DFT results

platinum sesquisulfide [#166], neutral V<sub>Pt</sub> center (3-fold site), 40-atom simulation cell / r²SCAN+rVV10 / density of states within about 0.4 eV of the Fermi level 0.234 states/eV per atom
HfMoN<sub>2</sub> [#62], (100)-oriented surface, 10.9 Å thick film / HSE12s / density of states within about 0.2 eV of the Fermi level 0.258 states/eV per atom
EuCdPb [#186], (11-20)-oriented surface, 10.0 Å thick film / HSEsol (remark: doubtful) / density of states within about 0.2 eV of the Fermi level 0.164 states/eV per atom
ZnO [Pm-3n] / r2SCAN / lattice constant a 5.593 Å
Al<sub>4</sub>AsSb<sub>3</sub> [#121], neutral As<sub>Al</sub> center (site 2 of 2), 32-atom host supercell, chemical potentials taken from the elemental phases / HSE06 (remark: doubtful: it includes the strain energy of another functional's geometry) / defect formation energy 1.93 eV
Ca<sub>2</sub>LaGa<sub>6</sub> [#191], (10-10)-oriented surface, 19.1 Å thick film / WC / computed band gap 0.00 eV
WMoS<sub>3</sub>Se [#6], two-dimensional (2D) nanosheet, 1 monolayer / PBE0@PBE (remark: doubtful) / ionization energy 6.41 eV
CeRh2Ge2 [I4/mmm], (100) surface, 4.1 Å film / HISS (remark: doubtful) / spin polarisation near the Fermi level -31.93 % / largest spin moment on one atom 1.003 μB